When tetragonal PbCs2F2I4 (space group I4/mmm, tetragonal) is calculated with DFT (r2SCAN), the m_e* is 0.44 m_e.
When paraelectric Ta2Bi2PbO9 is calculated with DFT (r2SCAN), the m_e* is 0.47 m_e.
When tetragonal ordered Sn0.0625Ge0.125Si0.8125 (space group P-42m, tetragonal) is calculated with DFT (PBEsol) (remark: doubtful: the gap is so narrow that the bands may be inverted), the m_e* is 0.24 m_e.
When Cs2H2Te (space group C2/c) (+2% biaxial strain in the (010) plane) is calculated with MS-PBEl, the m_e* is 0.70 m_e.
We ran DFT (r2SCAN) on rhombohedral BiSn2LaO6 (space group R-3, rhombohedral) (keeping the LaSn2TaO6 lattice) and found that its m_e* is 0.89 m_e.
When hexagonal tin carbide (SnC) (space group P63mc, hexagonal) (-0.8% strain applied along the [11-20] axis) is calculated with DFT-LDA, the m_e* is 0.10 m_e.
We ran AM05 on zircon-type lutetium orthovanadate and found that its m_e* is 1.05 m_e.
When ilmenite cadmium metastannate (space group R-3, rhombohedral) (-2.4% strain applied along the [1-100] axis) is calculated with DFT (r2SCAN), the m_e* is 0.21 m_e.
When rhombohedral NbCuO3 (space group R-3, rhombohedral) is calculated with DFT (PBEsol), the m_e* is 2.16 m_e.
We ran AM05 on orthorhombic SnBa2TeS6 (space group Pmn21, orthorhombic) (remark: doubtful) and found that its m_e* is 0.64 m_e.
When monoclinic Sn2MgSe3 (space group C2/c, monoclinic) is calculated with vdW-DF-cx (remark: doubtful: the gap is so narrow that the bands may be inverted), the m_e* is 0.19 m_e.
We ran HLE17 on triclinic AlAgSiTe2Se2 (space group P1, triclinic) and found that its m_e* is 0.59 m_e.
We ran DFT (r2SCAN) on monoclinic C6H16I2N2Pd (space group C2/c, monoclinic) (under an applied pressure of 3 GPa) and found that its m_e* is 1.03 m_e.
We ran rev-vdW-DF2 on H4CuO2Cl2 (space group Pmna) (remark: doubtful) and found that its m_e* is 2.87 m_e.
We ran r²SCAN+D3(BJ) on monoclinic C2H6Zn (space group P21/c, monoclinic) (under an applied pressure of 2 GPa) and found that its m_e* is 0.93 m_e.
When C16H11BrO (space group P1) is calculated with HSE06+D3 (remark: doubtful), the m_e* is 6.59 m_e.